r²SCAN+rVV10 gives NH2-functionalized reconstructed α-cristobalite SiO2(101) after adsorbing 0.6 HF per square nanometre (periodic surface cell, 1.63 nm² in area) (remark: the surface is metastable, as it has a lower form) a highest occupied level of the slab's upper half (relative to vacuum) of -5.81 eV and a lowest unoccupied level of the slab's upper half (relative to vacuum) of -0.54 eV.
r²SCAN+rVV10 predicts that initially bare GaAs(110), after adsorbing 1.5 Br per nm² (1.35 nm² cell) (remark: this method missed its lab check on level shifts) has a highest occupied level of the slab's upper half (relative to vacuum) of -5.56 eV and a lowest unoccupied level of the slab's upper half (relative to vacuum) of -4.40 eV.
HSE06//r²SCAN+rVV10 gives initially bare rutile GeO2(110), after replacing 3.7 O per nm² by S (1.07 nm² cell) (remark: a rebuilt layer, which a real surface needn't reach; sensitive to the slab's thickness) a highest occupied level of the slab's upper half (relative to vacuum) of -7.61 eV and a lowest unoccupied level of the slab's upper half (relative to vacuum) of -4.83 eV.
r²SCAN+rVV10 gives Ge(111):H with one H per top Ge (periodic surface cell, 1.25 nm² in area) a highest occupied level of the slab's upper half (relative to vacuum) of -4.54 eV and a lowest unoccupied level of the slab's upper half (relative to vacuum) of -3.73 eV.